## GdSiO (C2/m, no. 12)
HSE06 results
harmonic mean of the directional hole effective masses: 0.838 m0
maximum atom-resolved spin moment: 6.934 μB